Computed values

bare monoclinic-phase HfO2 (001) substrate, F atom (bonded to Xe, and to Hf of the surface) of intact adsorbed XeF2, coverage 0.95 per nm² | r2SCAN ΔSCF on r2SCAN+rVV10 geometries (remark: its lab check passed, but had no case like this; the surface is metastable, as it has a lower form; at best metastable, as a reacted form is lower; less sure, as electrons probably drifted into a level that the hole pulls down) | BE(F 1s) relative to E_vac of the surface prior to adsorption (single-line experimental calibration) 691.10 eV